{"compound": "interstitial H in a non-crystalline In-Sn-Zn mixed oxide (In:Sn:Zn = 1:1:1 by moles of metal)", "system": "Fermi level at the conduction band minimum, against ½H2", "method": "r²SCAN", "remark": "a learned potential made the glass; not checked against measurements", "σ(E_f) at the most stable site across samples, q = +1 [eV]": 0.16, "standard deviation of the per-sample minimum formation energy over sites for q = -1 (non-hydride configurations excluded at q = -1) [eV]": 0.25}
{"compound": "OZn", "system": "Ni interstitial, charge +2, 2 unpaired electrons, no free-carrier scattering, 1e20 defects/cm³, averaged over directions", "method": "PBEsol (partly with r2SCAN force constants) + T-matrix and Boltzmann transport", "remark": "the same calculation in r2SCAN missed its lab check on dopants that give free carriers; the defect's scattering is probably a little low; leaves out scattering by the defect's spin or reorientation", "LTC at 300 K with a 20 nm boundary MFP [W m⁻¹ K⁻¹]": 7.63, "LTC at 300 K with a 100 nm boundary MFP [W m⁻¹ K⁻¹]": 12.8, "LTC at 300 K with a 1000 nm boundary MFP [W m⁻¹ K⁻¹]": 20.2}
{"compound": "NTi₂", "space_group": "P4₂/mnm", "system": "migration of the Ar interstitial", "method": "RPBE on rescaled r2SCAN geometries", "remark": "not checked against measurements; in at least one functional the barrier is too small to resolve", "migration energy E_m along [001] excluding zero-point energy [eV]": 0.00, "ZPE-corrected migration barrier in the [001] direction (ZPE from r2SCAN) [eV]": -0.01}
{"compound": "a-In-Ga-O (cation ratio In:Ga = 1:5)", "system": "Ga atom (bonded to 4 O; to 5 O without the defect; 2.14 Å from the defect) at an O vacancy with two H 3.9 and 4.1 Å away (charge 0; as two H on metals; the missing O was bonded to 3 Ga; the metals nearest to the vacant site are Ga at 2.1 Å, Ga at 2.1 Å, Ga at 2.8 Å, Ga at 2.9 Å and Ga at 2.9 Å)", "method": "r²SCAN", "remark": "such values missed their lab check; a learned potential made the glass; includes a lasting rearrangement of the glass", "NQCC C_Q for Ga-71 [MHz]": -20.3, "quadrupolar asymmetry parameter η_Q": 0.53}
{"compound": "Mn-doped Mo(110)/bilayer graphene coincidence interface", "system": "one solute atom per 1.12 nm², matched at 16:22 surface cells, rotated by 6.2°, graphene strained by -0.1% and -2.6%", "method": "r2SCAN+rVV10", "remark": "not checked against measurements; an idealized interface, with no sites tried inside the graphene", "free-surface segregation energy from a substitutional site in bulk Mo (negative if bound) (solute on the graphene fracture surface) [eV]": 2.77}
{"compound": "hydroxylated monoclinic HfO2(001), with 7.6 bridging OH per nm²", "system": "band of the Hf-Cl stretch of Cl bonded to Hf (the lower in wavenumber of 2 such; one mode per cell) at the reacting site before the step O-H* + O-HfCl3* → (O)2HfCl2* + HCl (earlier: HfCl4 binds at O-H and loses Cl as HCl; one surface proton had also moved), 1.1 nm² cell", "method": "rev-vdW-DF2", "remark": "such values missed their lab check in r2SCAN+rVV10; less sure, as it couples to atoms that were held", "harmonic frequency ω [cm-1]": 305}
{"compound": "product complex of the gas-phase ligand exchange Ti(CH3)2Cp2 + AlCl3 → Ti(CH3)Cp2Cl + Al(CH3)Cl2", "system": "singlet", "method": "ωB97M-V//ωB97X-D3(BJ)", "remark": "not checked against measurements", "enthalpy at 298 K with respect to the infinitely separated reactants [kJ/mol]": -140.4}
{"compound": "GaP", "system": "defect pair of a vacant Ga site and Mg substituting for Ga, charge -2, atom: Mg with 4 P at 2.47 to 2.69 Å, part of the defect", "method": "HSE06 ΔSCF on r2SCAN geometries", "remark": "such values missed their lab check, which had only other elements; one k-point can split like atoms by about 0.3 eV; the frozen core may make Mg's shifts 10 to 20% too large", "Mg 2p core-level shift with respect to Mg_Ga in the -1 charge state [eV]": 0.69}
{"compound": "diffusion of the pair of substitutional Nb and a vacancy on Al sites along the Σ3 (112)[1-10] symmetric tilt grain boundary in CsCl-type IrAl", "method": "GGA-PBEsol", "remark": "not checked against measurements", "E_seg relative to the same defect in bulk IrAl (negative = bound) [eV]": -0.51}
{"compound": "amorphous Ga-Zn oxide (Ga:Zn = 1:1)", "system": "Zn atom (neighbours O at 1.90, 1.92 and 1.93 Å; nearest metal Ga at 3.20 Å; 2.56 Å from the defect) at an O vacancy holding one H (charge 0; as H on metal; the missing O was bonded to 2 Ga and 2 Zn; nearest metals Zn at 1.8 Å, Ga at 2.1 Å, Zn at 2.6 Å, Ga at 2.8 Å and Zn at 3.1 Å)", "method": "r²SCAN", "remark": "a learned potential made the glass; it may ionize in a larger cell; this form is never the stable one in HSE06", "s-projected atomic spin population (PAW sphere) [electrons]": 0.019, "p-orbital spin population in the atom's PAW sphere [electrons]": 0.006, "l = 2 spin population in the atom's PAW augmentation sphere [electrons]": 0.000}
{"compound": "elementary step MoO₂Cl₂* → MoOCl₂* + O* on the Si termination of Mo₃Si(110) at 5.9 nm⁻² I precoverage", "system": "1.35 nm² cell", "method": "rev-vdW-DF2", "remark": "this method missed its lab check on clean surfaces' barriers; the barrier may be far too high, as the path may not begin at the reactant's lowest pose; the saddle has no imaginary mode on a rigid slab; the layer rearranges into a higher form than its reference, and a lower one may exist", "forward barrier E_a,fwd, referenced to the adsorbed reactant [eV]": 0.62, "E_TS relative to the gas-phase reactant [eV]": -0.03}
{"compound": "monoclinic HfO2(010) between TiN(001) electrodes", "system": "Hf atom (bonded to 6 O at 2.00 to 2.36 Å and 1 N at 2.64 Å; 2.5 Å from the defect's centre; 2.8 Å into the monoclinic HfO2(010) from the electrode's outer plane) at an O vacancy (4.4 Å into the monoclinic HfO2(010) from the electrode's outer plane) in a stack", "method": "r²SCAN", "remark": "one small model of the interface; the stack has a lower, rebuilt form", "q_Bader(Hf) in the ground state [e]": 2.60, "electron gain on the core-hole atom in bands within about 1 eV of the Fermi level": 0.31}
{"compound": "formation of AlH₂* and N(CH₃)₂* from AlH₂(N(CH₃)₂)* on the Ni₂Al₃(10-11) surface terminated by Al atoms", "method": "optB88-vdW//rev-vdW-DF2", "remark": "the same calculation in rev-vdW-DF2 missed its lab check; only an estimate, as no saddle converged", "forward barrier E_a,fwd, referenced to the adsorbed reactant [eV]": 0.76, "E_TS relative to the gas-phase reactant [eV]": -1.94}
{"compound": "SiO₂(101) (α-cristobalite, 4.9 single silanols/nm²)", "system": "reaction O-Al(OiPr)2* + H2O → O-Al(OH)(OiPr)* + iPrOH (co-reactant's ligand exchange; following O-H* + Al(OiPr)3 → O-Al(OiPr)2* + iPrOH; the grafted Al is bonded to one O and one OH of the surface), 1.63 nm² cell", "method": "RPBE//r2SCAN+rVV10", "remark": "r2SCAN+rVV10 missed its lab check on barriers", "activation energy from the adsorbed state [eV]": 0.23, "transition state energy E_TS referenced to the non-interacting reactants [eV]": -0.37, "E(TS) − E(adsorbed products) [eV]": 0.17}
{"compound": "gas-phase dissociative electron attachment e⁻ + Se(NH2)(NEt2) → Se(NEt2)⁻ + NH2", "method": "ωB97M-V//ωB97X-D3(BJ)", "remark": "not checked against measurements", "thermochemical threshold at 0 K [eV]": 0.71}
{"compound": "a-Ga-Zn-O (cation ratio Ga:Zn = 2:1)", "system": "O atom (bonded to 2 Ga and 1 Zn; 3.16 Å from the defect) at interstitial H (charge -1; as a hydroxyl; nearest metals Ga at 2.5 Å, Zn at 2.5 Å, Zn at 2.5 Å, Ga at 3.0 Å and Ga at 3.0 Å)", "method": "HSE06 on r2SCAN geometries", "remark": "such values missed their lab check; a learned potential made the glass; metals trap two of the electrons; includes a lasting rearrangement of the glass", "¹⁷O quadrupolar coupling constant C_Q [MHz]": 6.19}
{"compound": "Mo(N(CH3)2)4 adsorbed on Mo(321) precovered with 3.0 N(CH3)2 per nm²", "system": "1.67 nm² cell", "method": "rev-vdW-DF2", "remark": "this method missed its lab check on clean surfaces", "adsorption energy E_ads (negative = bound) [eV]": -2.01}
{"compound": "(000-1) face of 4H-SiC with one H on each top C atom, after adsorbing 4.1 H atoms per nm²", "system": "0.98 nm² cell", "method": "r2SCAN+rVV10", "remark": "a rebuilt layer, which a real surface needn't reach; on the hexagonally stacked one of this polytype's two terraces", "no. of broken back bonds (whole cell)": 2}
{"compound": "a-In-Zn-O (cation ratio In:Zn = 5:1)", "system": "O atom (bonded to 3 In; 3.10 Å from the defect) at interstitial H (charge -1; as a hydroxyl; nearest metals In at 2.6 Å, In at 2.7 Å, In at 2.7 Å, In at 3.0 Å and In at 3.1 Å)", "method": "LAK on r2SCAN geometries", "remark": "such values missed their lab check; a learned potential made the glass; it may ionize in a larger cell; metals trap two of the electrons, and in HSE06 such forms are almost never as stable as charge +1; includes a lasting rearrangement of the glass", "¹⁷O quadrupolar coupling constant C_Q [MHz]": 6.02}
{"compound": "gas-phase protolysis MoO2(acac)2 + HN(CH3)2 → MoO2(N(CH3)2)(acac) + Hacac", "system": "Hacac: acetylacetone (enol), acac: acetylacetonate", "method": "ωB97M-V//ωB97X-D3(BJ)", "remark": "this method missed its lab check on activation energies; the saddle lies below the separated products", "activation enthalpy at 298 K relative to the separated reactants on the singlet surface [kJ/mol]": 7.7}
{"compound": "zircon-type HfO₄Si", "system": "defect pair of Y substituting for Hf and B substituting for Si, charge -1, spin 1/2, about Cs symmetry, nucleus: O with 1 Si at 1.63 Å and 2 Hf at 2.12 to 2.24 Å, 4.56 Å from the atom with the most spin, mean of 2 alike", "method": "HSE", "¹⁷O A_iso [MHz]": -2.42, "axial component of the ¹⁷O hyperfine tensor, (A∥ − A_iso)/2 [MHz]": -2.47, "integrated spin magnetization in the atom's Voronoi volume [electrons]": 0.013, "p-orbital spin population in the atom's PAW sphere [electrons]": 0.011}
{"compound": "reaction Ir(CH₂CHCH₂)₃* + H* → Ir(CH₂CHCH₂)₂* + CH₃CHCH₂* on Ir(211) precovered with 5.5 H per nm²", "system": "1.82 nm² cell", "method": "optB88-vdW//rev-vdW-DF2", "remark": "the same calculation in rev-vdW-DF2 missed its lab check on clean surfaces' barriers; only an estimate, as no saddle converged; the clean surface's cell may differ in width; the clean surface's value is doubtful", "ΔE_TS relative to the clean surface (gas-phase reference for both) [eV]": 1.80}
{"compound": "AlN", "system": "vanadium substituting for Al, net spin 2 μB at charge 0 and 3 μB at charge -1", "method": "r2SCAN + one-dimensional multiphonon theory with HSE06 coupling", "remark": "other routes probably dominate; such values missed their lab check badly, and real capture can be far faster", "electron capture cross section by direct multiphonon emission at 300 K for the defect in charge state 0 [cm²]": 3.4e-18}
{"compound": "normal spinel Al₂MgO₄", "system": "Sc substituting for Al", "method": "DD-RSH-CAM", "remark": "less sure for a partly filled d or f shell; the host's gap may be too wide", "transition level ε(0/−) measured from the VBM [eV]": 8.86, "transition level ε(0/−) measured down from the CBM [eV]": 0.38}
{"compound": "amorphous In-Ga-Zn oxide (In:Ga:Zn = 1:3:2)", "system": "Zn atom (bonded to 4 O; 3.76 Å from the defect) at an O vacancy (charge +2; the missing O was bonded to 2 Ga and 1 Zn; nearest metals Ga at 2.0 Å, Zn at 2.2 Å, Ga at 2.2 Å, Ga at 2.9 Å and Ga at 2.9 Å)", "method": "r²SCAN", "remark": "such values missed their lab check; a learned potential made the glass; the sign means little, as η is near 1", "⁶⁷Zn quadrupolar coupling constant C_Q [MHz]": -28.0, "quadrupolar asymmetry parameter η_Q": 0.90}
{"compound": "Zn on Hf's site near the interface of amorphous HfO2 on amorphous InGa3Zn2O8", "system": "0.9 Å into the amorphous HfO2 from interface 2, at a site bonded to 6 O", "method": "r²SCAN", "remark": "one site in one model; a metastable level in HSE06; the glass itself may hold the carrier; involves a charge at which the stack's own anions bond to each other; the same calculation in HSE06 missed its lab check", "thermodynamic transition level ε(0/-1) relative to the valence band maximum of amorphous InGa₃Zn₂O₈ [eV]": 0.78}
{"compound": "pre-reactive complex for the protonolysis reaction NiCl₂ + H₂O₂ → Ni(OOH)Cl + HCl in the gas phase", "system": "triplet", "method": "PW6B95-D3(BJ)//ωB97X-D3(BJ)", "remark": "not checked against measurements", "enthalpy at 298 K with respect to the infinitely separated reactants [kJ/mol]": -73.5}
{"compound": "O vacancy whose neighbors include 2 N in place of 2 O, near the interface of a-Al₂O₃ on a-InGaZnO₄", "system": "2.4 Å into the amorphous InGaZnO4 from interface 1", "method": "HSE", "remark": "one site in one model; the glass itself may hold the carrier; involves a charge at which two N have bonded as N2 or its anion; a nearby site is lower; a lower state of another sort isn't counted; the defect moves or rebonds away from this site; includes a wider rearrangement of the stack; this method missed its lab check", "thermodynamic transition level ε(+5/+4) relative to the valence band maximum of amorphous InGaZnO₄ [eV]": 1.91}
{"compound": "surface reaction Si₃H₈(ads) → SiH₃SiH₂SiH₂(ads) + H(ads) on Co/Si-terminated CoSi(100) initially covered with 8.5 Cl adatoms per nm²", "system": "1.17 nm² cell", "method": "rev-vdW-DF2", "remark": "this method missed its lab check on clean surfaces' barriers; the surface itself rearranges; the layer rearranges into a higher form than its reference, and a lower one may exist; it binds differently on the clean surface; the clean surface's value is doubtful", "ΔE_TS relative to the clean surface (gas-phase reference for both) [eV]": 3.79}
{"compound": "rutile TiO₂ supercell (16 formula units) with 1 Ce substituting for Ti", "system": "stress-free, space group Cm", "method": "HSE06 on r2SCAN+rVV10 geometries", "remark": "not checked against measurements; the rutile cell can't hold a distortion that may lower it", "calculated band gap E_g [eV]": 3.50}
{"compound": "isolated Cu adatom on 2 ML of pseudomorphic Cu on W(110)", "method": "GGA-PBEsol", "remark": "not checked against measurements; it may sink or react before it hops; the adatom is partly embedded, or the surface buckles under it; the added element's arrangement is assumed", "lowest hopping diffusion barrier [eV]": 0.356}
{"compound": "the (21-31) twin boundary in hcp Zr", "method": "RPBE", "remark": "the same calculation in r2SCAN missed its lab check; may depend on the cell's size; the boundary is a wide layer", "interfacial energy of the grain boundary [J/m^2]": 0.603}